DFT results

We ran transition-state theory on optB88-vdW//r²SCAN+rVV10 (no better than guessing on published processes) on the initial uptake of SnCl4 with no inhibitor on clean p(2×2)-reconstructed Si(100) surface with asymmetric dimers compared with amorphous Al2O3 bearing 7.2 OH groups per nm² (p_precursor = 10 Pa) (remark: r2SCAN+rVV10 missed its lab check on sticking probabilities; first steps on ideal surfaces, not a film's selectivity; one patch of a glass that a learned potential made; the slab has a lower form; this approach missed its lab check on selectivity; uptake on bare Si may be too high) and found that its base-10 logarithm of the relative uptake rate on bare silicon versus Al2O3 at 250 °C is 0.1, its base-10 logarithm of the relative uptake rate on bare silicon versus Al2O3 at 400 °C is 0.5 and its base-10 logarithm of the relative uptake rate on bare silicon versus Al2O3 at 550 °C is 1.2.